First-principles data

When O on N's site next to Si on Al's site in wurtzite AlN (P63mc) (charge +1, spin 1/2, about Cs symmetry) is calculated with r2SCAN on HSE06 geometries (remark: this charge is never the stable one), the sum of Al atomic spin populations is 0.08 electrons, the sum of N atomic spin populations is 0.25 electrons, the sum of O atomic spin populations is 0.16 electrons and the sum of Si atomic spin populations is 0.51 electrons.